According to r2SCAN, the orthorhombic Mg2MnGa3(111) surface (space group Cmcm, no. 63) has an E_vac − EF of 3.91 eV.

At the r2SCAN level, the (211) surface of In8Se (space group I4/mmm) shows an E_vac − EF of 4.28 eV.

At the r2SCAN level, the cubic PaIr3(211) surface (space group Pm-3m, no. 221) shows an E_vac − EF of 4.11 eV.

At the r2SCAN level, the hexagonal TbCd3(21-30) surface (space group P63/mmc, no. 194) shows an E_vac − EF of 4.05 eV.

According to r2SCAN, the tetragonal CaNi2Ge2(103) surface (space group I4/mmm, no. 139) (spin-paired calculation) has an E_vac − EF of 3.95 eV.

At the r2SCAN level, the (100) surface of Zr2Te (space group Pnma) shows an E_vac − EF of 3.79 eV.

At the r2SCAN level, the tetragonal BaLa4Ag5(001) surface (space group P4/mmm, no. 123) shows an E_vac − EF of 2.06 eV.

At the r2SCAN level, the (10-10) surface of Zr3Co (space group P-3m1) shows an E_vac − EF of 3.60 eV.

According to r2SCAN, the monoclinic Zr2CoP(10-1) surface (space group P21/m, no. 11) has an E_vac − EF of 3.16 eV.

According to r2SCAN, the (113) surface of NbPd6Al (space group P4/mmm) has an E_vac − EF of 4.68 eV.

At the RPBE level, the orthorhombic Pd3Ge2(110) surface (space group Cmcm, no. 63) shows an E_vac − EF of 4.41 eV.

According to r2SCAN, the (11-20) surface of NiAs-type AlP (space group P63/mmc) has an E_vac − EF of 5.75 eV.